DFT results

- TiNi₁₅Cu₁₄H₁₆ (space group #75): r2SCAN ΔHf -0.03 eV per atom
- AsO₂F (space group #9): r2SCAN+rVV10 ΔHf -1.42 eV per atom
- RbSeS (space group #15): r2SCAN+rVV10 bulk modulus K 14 GPa
- B20 PtAl, (110) surface: r2SCAN surface energy per unit area 1.90 J/m2
- Mg₃Pt₅Ge (space group #129): r2SCAN total magnetic moment per atom 0.00 Bohr magnetons per atom
- Sc3NbN4 (space group P63/mmc), (10-11) surface: r2SCAN surface energy per unit area 2.18 J/m2
- PdAg2 (space group I4/mmm), (103) surface: r2SCAN+rVV10 surface energy per unit area 1.40 J/m2
- Ru₂TiGe (space group #123): HSE06 density 9.83 g cm⁻³, energy relative to the most stable decomposition products 109 meV per atom
- GdHg₈Zn₇PSe₈S₇ (space group #160): r2SCAN+rVV10 density 6.61 g cm⁻³, energy relative to the most stable decomposition products 151 meV per atom, atomisation energy per atom 2.70 eV per atom
- IrAs2 (space group Fdd2), temperature: 300, doping: 20: a constant relaxation time in r2SCAN with spin-orbit coupling n-type Seebeck coefficient S (CRTA, n = 10²⁰ cm⁻³, T = 300 K) -186 μV/K, Seebeck coefficient at 300 K and a hole concentration of 10²⁰ cm⁻³ in the constant relaxation time approximation 219 μV/K
- GeNb₂S₄ (space group #51): r2SCAN+rVV10 ΔHf -1.04 eV per atom
- Be₈Se₉ (space group #5): HSE06 computed energy gap 2.12 eV
- W₅B₂C₃ (space group #187): r2SCAN bulk modulus K 358 GPa
- LaCo₂Al₂ (space group #129), (001) surface: r2SCAN work function φ 2.43 eV
- ordered In₀.₉₃₇₅Ga₀.₀₆₂₅N (space group #111): r2SCAN+rVV10 density 6.88 g cm⁻³, energy relative to the most stable decomposition products 21 meV per atom, atomisation energy per atom 3.88 eV per atom
- Mn2Fe2Rh5Hg3 (space group Pmmm): r2SCAN average surface energy γ_avg of the Wulff particle 0.75 J/m2, fraction of the Wulff shape covered by the predominant {hkl} family 67 %, degree of flatness of the equilibrium particle shape 3.98, elongation of the equilibrium crystal shape 1, sphericity of the equilibrium crystal shape 0.67, formation energy at a particle size of 5 nm -0.082 eV per atom